First-principles data

DFT-r2SCAN gives t-phase Hf0.5Zr0.5O2 (P42/nmc) with 3.12% Be (cation-site basis) and 1.56% compensating O vacancies (O-site basis) (lattice-matched to the polar phase's (111) plane under +2% biaxial strain, own minimum-energy orientation, cation disorder from a single Zr16Hf15BeO63 SQS) (remark: not checked against measurements; the tetragonal cell is distorted, and is tetragonal only on average) a short lattice constant of the pseudocubic cell of 5.088 Å, a b_pc (a_pc ≤ b_pc ≤ c_pc) of 5.141 Å and a longest cell edge in the pseudocubic setting of 5.213 Å.

DFT-r2SCAN predicts that the antipolar Pbca phase of Hf0.5Zr0.5O2 with 6.25% of the cations replaced by Al, another 6.25% by Ga and 3.12% of the O atoms removed for charge compensation (cell and ions relaxed to zero stress, single Hf14Zr14Al2Ga2O62 SQS cell) (remark: not checked against measurements) has a short lattice constant of the pseudocubic cell of 5.025 Å, a b_pc (a_pc ≤ b_pc ≤ c_pc) of 5.055 Å and a longest cell edge in the pseudocubic setting of 5.185 Å.

DFT (LDA) predicts that Sm-doped monoclinic ZrO2 (P21/c) with Sm on 18.8% of cation sites and charge-compensating vacancies on 4.69% of O sites (cell and ions relaxed to zero stress, single Zr26Sm6O61 SQS cell) (remark: not checked against measurements) has a short lattice constant of the pseudocubic cell of 5.180 Å, a b_pc (a_pc ≤ b_pc ≤ c_pc) of 5.202 Å and a longest cell edge in the pseudocubic setting of 5.301 Å.

DFT (LDA) gives monoclinic HfO2 (P21/c) alloyed with Ti at 12.5% of the metal sites (cell and ions relaxed to zero stress, single Hf28Ti4O64 SQS cell) (remark: not checked against measurements) a short lattice constant of the pseudocubic cell of 5.010 Å, a b_pc (a_pc ≤ b_pc ≤ c_pc) of 5.108 Å and a longest cell edge in the pseudocubic setting of 5.188 Å.

r²SCAN+rVV10 predicts that ZrO2:Ge (antipolar Pbca, 6.25% of cation sites, adjacent cation planes ⊥ polar-phase b filled sequentially) (fully relaxed Zr30Ge2O64 supercell) (remark: not checked against measurements) has a short lattice constant of the pseudocubic cell of 5.025 Å, a b_pc (a_pc ≤ b_pc ≤ c_pc) of 5.064 Å and a longest cell edge in the pseudocubic setting of 5.232 Å.

DFT-PBEsol predicts that monoclinic Hf0.5Zr0.5O2 (P21/c) alloyed with Ce at 12.5% of the metal sites (lattice-matched to the polar phase's (001) plane under 0% biaxial strain, own minimum-energy orientation, cation disorder from a single Hf14Zr14Ce4O64 SQS) (remark: not checked against measurements) has a short lattice constant of the pseudocubic cell of 5.087 Å, a b_pc (a_pc ≤ b_pc ≤ c_pc) of 5.277 Å and a longest cell edge in the pseudocubic setting of 5.325 Å.

DFT-HSE06 predicts that gadolinium- and fluorine-doped tetragonal Hf0.5Zr0.5O2 (space group P42/nmc) with Gd on 6.25% of the cation sites and F on 3.12% of the anion sites (cell and ions relaxed to zero stress, single Hf15Zr15Gd2O62F2 SQS cell) (remark: not checked against measurements; the tetragonal cell is distorted, and is tetragonal only on average) has a short lattice constant of the pseudocubic cell of 5.108 Å, a b_pc (a_pc ≤ b_pc ≤ c_pc) of 5.115 Å and a longest cell edge in the pseudocubic setting of 5.219 Å.

DFT-HSE06 predicts that tetragonal ZrO2 in P42/nmc with Al at 6.25% of the cation sites, compensating O vacancies at 1.56% and non-compensating O vacancies at 1.56% of the O sites (cell and ions relaxed to zero stress, single Zr30Al2O62 SQS cell) (remark: not checked against measurements) has a short lattice constant of the pseudocubic cell of 5.051 Å, a b_pc (a_pc ≤ b_pc ≤ c_pc) of 5.055 Å and a longest cell edge in the pseudocubic setting of 5.184 Å.

DFT (LDA) predicts that monoclinic (P21/c) Hf0.5Zr0.5O2 with Lu on 3.12% of the cation sites and Ta on 3.12% of the cation sites (stress-free, one quasi-random Hf15Zr15LuTaO64 cell) (remark: not checked against measurements) has a short lattice constant of the pseudocubic cell of 5.068 Å, a b_pc (a_pc ≤ b_pc ≤ c_pc) of 5.162 Å and a longest cell edge in the pseudocubic setting of 5.225 Å.

r²SCAN+rVV10 gives P42/nmc ZrO2 containing 6.25 cation% La, 6.25 cation% Gd and compensating vacancies on 3.12% of O sites (cell and ions relaxed to zero stress, single Zr28La2Gd2O62 SQS cell) (remark: not checked against measurements) a short lattice constant of the pseudocubic cell of 5.146 Å, a b_pc (a_pc ≤ b_pc ≤ c_pc) of 5.146 Å and a longest cell edge in the pseudocubic setting of 5.195 Å.

DFT-PBEsol predicts that monoclinic Hf0.5Zr0.5O2 (P21/c) alloyed with Si at 6.25% of the metal sites (lattice-matched to the polar phase's (111) plane under +1% biaxial strain, own minimum-energy orientation, cation disorder from a single Hf15Zr15Si2O64 SQS) (remark: not checked against measurements; the monoclinic phase is strongly distorted) has a short lattice constant of the pseudocubic cell of 5.034 Å, a b_pc (a_pc ≤ b_pc ≤ c_pc) of 5.192 Å and a longest cell edge in the pseudocubic setting of 5.402 Å.

r²SCAN+rVV10 gives Y-doped monoclinic ZrO2 (P21/c) with Y on 12.5% of cation sites and charge-compensating vacancies on 3.12% of O sites (cell and ions relaxed to zero stress, single Zr28Y4O62 SQS cell) a short lattice constant of the pseudocubic cell of 5.178 Å, a b_pc (a_pc ≤ b_pc ≤ c_pc) of 5.237 Å and a longest cell edge in the pseudocubic setting of 5.329 Å.

DFT (LDA) gives antipolar Pbca-ZrO2 with 6.25% of the host cations replaced by titanium (lattice-matched to the polar phase's (001) plane under -3% biaxial strain, own minimum-energy orientation, cation disorder from a single Zr30Ti2O64 SQS) (remark: not checked against measurements) a short lattice constant of the pseudocubic cell of 4.845 Å, a b_pc (a_pc ≤ b_pc ≤ c_pc) of 5.045 Å and a longest cell edge in the pseudocubic setting of 5.235 Å.

DFT-PBEsol predicts that tetragonal (P42/nmc) Hf0.5Zr0.5O2 with N on 9.38% of the anion sites and compensating vacancies on 4.69% of the O sites (stress-free, one quasi-random Hf16Zr16O55N6 cell) (remark: not checked against measurements) has a short lattice constant of the pseudocubic cell of 5.063 Å, a b_pc (a_pc ≤ b_pc ≤ c_pc) of 5.071 Å and a longest cell edge in the pseudocubic setting of 5.120 Å.

DFT (LDA) gives antipolar orthorhombic (Pbca) HfO2 with Ca on 3.12% of cation sites, compensating vacancies on 1.56% and uncompensated vacancies on 1.56% of O sites (cell and ions relaxed to zero stress, single Hf31CaO62 SQS cell) (remark: not checked against measurements) a short lattice constant of the pseudocubic cell of 4.949 Å, a b_pc (a_pc ≤ b_pc ≤ c_pc) of 5.013 Å and a longest cell edge in the pseudocubic setting of 5.176 Å.

DFT (LDA) predicts that HfO2:Lu,Nb (6.25 and 6.25 cat%, respectively) in the monoclinic P21/c phase (cell and ions relaxed to zero stress, single Hf28Lu2Nb2O64 SQS cell) (remark: not checked against measurements) has a short lattice constant of the pseudocubic cell of 5.050 Å, a b_pc (a_pc ≤ b_pc ≤ c_pc) of 5.146 Å and a longest cell edge in the pseudocubic setting of 5.214 Å.

DFT-r2SCAN predicts that t-phase ZrO2 (P42/nmc) with 3.12% Ca (cation-site basis) and 1.56% compensating O vacancies (O-site basis) (lattice-matched to the polar phase's (111) plane under -1% biaxial strain, own minimum-energy orientation, cation disorder from a single Zr31CaO63 SQS) (remark: not checked against measurements) has a short lattice constant of the pseudocubic cell of 5.094 Å, a b_pc (a_pc ≤ b_pc ≤ c_pc) of 5.096 Å and a longest cell edge in the pseudocubic setting of 5.215 Å.

DFT-HSE06 predicts that defective monoclinic Hf0.75Zr0.25O2 (P21/c) containing non-charge-compensated O vacancies, 4.69% of O sites (cell and ions relaxed to zero stress, single Hf24Zr8O61 SQS cell) (remark: not checked against measurements) has a short lattice constant of the pseudocubic cell of 5.128 Å, a b_pc (a_pc ≤ b_pc ≤ c_pc) of 5.180 Å and a longest cell edge in the pseudocubic setting of 5.287 Å.

r²SCAN+rVV10 gives antipolar orthorhombic (Pbca) ZrO2 with Ce on 6.25% of the cation sites (stress-free, one quasi-random Zr30Ce2O64 cell) a short lattice constant of the pseudocubic cell of 5.061 Å, a b_pc (a_pc ≤ b_pc ≤ c_pc) of 5.110 Å and a longest cell edge in the pseudocubic setting of 5.277 Å.

DFT-r2SCAN predicts that Ge-doped t-ZrO2 (P42/nmc) with 3.12% cation substitution and 1.56% of O sites vacant, the vacancies left uncompensated (cell and ions relaxed to zero stress, single Zr31GeO63 SQS cell) (remark: not checked against measurements) has a short lattice constant of the pseudocubic cell of 5.091 Å, a b_pc (a_pc ≤ b_pc ≤ c_pc) of 5.092 Å and a longest cell edge in the pseudocubic setting of 5.225 Å.

r²SCAN+rVV10 predicts that the antipolar Pbca phase of Hf0.5Zr0.5O2 with 6.25% of the cations replaced by Y, another 6.25% by Ga and 3.12% of the O atoms removed for charge compensation (cell and ions relaxed to zero stress, single Hf14Zr14Y2Ga2O62 SQS cell) (remark: not checked against measurements) has a short lattice constant of the pseudocubic cell of 5.028 Å, a b_pc (a_pc ≤ b_pc ≤ c_pc) of 5.091 Å and a longest cell edge in the pseudocubic setting of 5.234 Å.

r²SCAN+rVV10 gives Dy-doped monoclinic HfO2 (P21/c) with Dy on 18.8% of cation sites and charge-compensating vacancies on 4.69% of O sites (cell and ions relaxed to zero stress, single Hf26Dy6O61 SQS cell) (remark: not checked against measurements) a short lattice constant of the pseudocubic cell of 5.174 Å, a b_pc (a_pc ≤ b_pc ≤ c_pc) of 5.202 Å and a longest cell edge in the pseudocubic setting of 5.313 Å.

DFT-r2SCAN predicts that P42/nmc HfO2 containing 3.12 cation% Y, 3.12 cation% Gd and compensating vacancies on 1.56% of O sites (cell and ions relaxed to zero stress, single Hf30YGdO63 SQS cell) (remark: not checked against measurements; the tetragonal cell has distorted in this method) has a short lattice constant of the pseudocubic cell of 5.082 Å, a b_pc (a_pc ≤ b_pc ≤ c_pc) of 5.105 Å and a longest cell edge in the pseudocubic setting of 5.191 Å.

r²SCAN+rVV10 gives monoclinic (P21/c) Hf0.5Zr0.5O2 with Al on 6.25% of the cation sites and compensating vacancies on 1.56% of the O sites (clamped to the polar phase's (001) plane at -2% biaxial strain, in its own lowest orientation, one quasi-random Hf15Zr15Al2O63 cell) (remark: not checked against measurements) a short lattice constant of the pseudocubic cell of 4.919 Å, a b_pc (a_pc ≤ b_pc ≤ c_pc) of 5.135 Å and a longest cell edge in the pseudocubic setting of 5.337 Å.